With r2SCAN, we obtain for monoclinic CoNbP in No. 11 a Nb-4d N(EF) per eV per Nb atom of 0.83, a Co-3d N(EF) per eV per Co atom of 0.83 and a P-3p N(EF) per eV per P atom of 0.085.

Calculations on Ba2PdAl7 in P-4m2 with r2SCAN yield an unscreened plasma frequency of 3.74 eV, a root mean square (RMS) electron velocity on the Fermi surface of 5.07 ×10⁵ m/s, an interconnect figure of merit ρλ of 19.7 ×10⁻¹⁶ Ω m², a plasma frequency along the direction where it is lowest of 2.96 eV, a ħω_p (max) of 4.08 eV and a resistivity–mean free path product along the best axis of 16.5 ×10⁻¹⁶ Ω m².

With r2SCAN, we obtain for tetragonal InPd4Sc5 in No. 123 a Sc-3d N(EF) per eV per Sc atom of 0.71, a Pd-4d N(EF) per eV per Pd atom of 0.19, an In-5s N(EF) per eV per In atom of 0.028 and an In-5p N(EF) per eV per In atom of 0.29.

Calculations on monoclinic Rb3S6ScU2 in No. 12 with r2SCAN+rVV10 yield a rubidium 4p occupation number per atom of 6.0, a DOS-weighted average of E − EF over occupied Rb 4p states of -12.59 eV, a scandium 3d occupation number per atom of 1.6, a uranium 6d occupation number per atom of 2.1, a uranium 5f occupation number per atom of 3.1 and a DOS-weighted average of E − EF over occupied U 5f states of -0.55 eV.